| crystal | case | theory | remark | result |
|---|---|---|---|---|
| HBr-covered Cu2O(111) (9.7 HBr/nm², initially bare) | 1.24 nm² surface cell | r2SCAN+rVV10 | a rebuilt layer, which a real surface needn't reach | mean Bader charge (added H bonded to 1 O) 0.63 e; mean H-O bond length (added H bonded to 1 O) 0.994 Å |
| tetragonal SrTiO3(001) surface with SrO termination, bare to begin with, plus 2.5 adsorbed HBr per nm² | 1.21 nm² surface cell | r2SCAN+rVV10 | - | mean Bader charge (added H bonded to 1 O) 0.56 e; mean H-O bond length (added H bonded to 1 O) 0.982 Å |
| initially bare Si(111)-(2×2) adatom–rest-atom surface after adsorption of 2.0 HCl per nm² | 1.53 nm² surface cell | r2SCAN+rVV10 | a rebuilt layer, which a real surface needn't reach | mean Bader charge (added H bonded to 1 Si) -0.66 e; mean H-Si bond length (added H bonded to 1 Si) 1.495 Å |
| O/Ir(100) with 0.9 O atoms nm⁻² adsorbed on the originally clean surface | 1.18 nm² surface cell | r2SCAN+rVV10 | - | mean Bader charge (added O bonded to 2 Ir) -0.78 e; mean O-Ir bond length (added O bonded to 2 Ir) 1.910 Å |
| a rearranged form of bare β-Si3N4(0001), after adsorbing 4.7 HF per nm² | 1.50 nm² cell | r2SCAN+rVV10 | a rebuilt layer, which a real surface needn't reach | mean Bader charge (added H bonded to 1 N) 0.42 e; mean H-N bond length (added H bonded to 1 N) 1.013 Å |
| F/Ag(100) with 6.0 F atoms nm⁻² adsorbed on the originally clean surface | 1.33 nm² surface cell | r2SCAN+rVV10 | - | mean Bader charge (added F bonded to 4 Ag) -0.71 e; mean F-Ag bond length (added F bonded to 4 Ag) 2.372 Å |
| α-quartz SiO2(0001) with 9.7 F per nm², after replacing 0.7 O per nm² by 2 F each | 1.44 nm² cell | r2SCAN+rVV10 | - | mean Bader charge (added F bonded to 1 Si) -0.86 e; mean F-Si bond length (added F bonded to 1 Si) 1.568 Å |
| initially unmodified, bare monoclinic WO3(001) in which 0.9 O per square nanometre have each given way to 2 F | 1.08 nm² surface cell | r2SCAN+rVV10 | - | mean Bader charge (added F bonded to 2 W, with at least one of those over 0.6 Å above it) -0.72 e; mean F-W bond length (added F bonded to 2 W, with at least one of those over 0.6 Å above it) 2.142 Å |
| initially bare α-Al2O3(0001), after replacing 10.2 O per nm² by S | 1.37 nm² surface cell | r2SCAN+rVV10 | a rebuilt layer, which a real surface needn't reach | mean Bader charge (added S bonded to 3 Al) -1.57 e; mean S-Al bond length (added S bonded to 3 Al) 2.325 Å |
| initially clean InP(110) after adsorption of 1.4 Cl atoms per nm² | 1.47 nm² surface cell | r2SCAN+rVV10 | a rebuilt layer, which a real surface needn't reach | mean Bader charge (added Cl bonded to 2 In) -0.62 e; mean Cl-In bond length (added Cl bonded to 2 In) 2.560 Å |
| S/Au(100) with 5.9 S atoms nm⁻² adsorbed on the originally clean surface | 1.34 nm² surface cell | r2SCAN+rVV10 | a rebuilt layer, which a real surface needn't reach | mean Bader charge (added S bonded to 3 Au) -0.31 e; mean S-Au bond length (added S bonded to 3 Au) 2.351 Å |
| O/Ta(110) with 3.3 O atoms nm⁻² adsorbed on the originally clean surface | 0.92 nm² surface cell | r2SCAN+rVV10 | - | mean Bader charge (added O bonded to 3 Ta) -1.28 e; mean O-Ta bond length (added O bonded to 3 Ta) 2.037 Å |